compound & system & theory & remark & EFS relative to isolated neutral passivated site + NH3(g) [eV] \\
\hline
O3≡Si• dangling bond near the SiO2/Si0.5Ge0.5(001) interface, with the Si0.5Ge0.5 pseudomorphically strained to Si & 3.6 Å into the amorphous SiO2 from interface 2, total charge 0, reaction: Si-H + NH3 → Si-NH2 + H2 & r2SCAN+rVV10 & one path at one site in one model; the products have a lower arrangement; not checked against measurements & -0.53 \\